Calculated properties

r2SCAN meta-GGA predicts that YTiSi (P4/nmm) has an intermediate-to-maximum principal plasma frequency ratio of 1, a planar-surface αs of 52 %, a daylight transmittance at a film thickness of 10 nm of 25 %, a quasi-static Q_LSPR (−ε1/ε2) at 633 nm of 0.00, a reflectance (633 nm) of 48 % and a polarization contrast in reflectance at 633 nm of 8 points.

HSE06 hybrid DFT predicts that ordered InSb0.5P0.5 (I-42d, #122) has a calculated Eg^dir of 0.68 eV.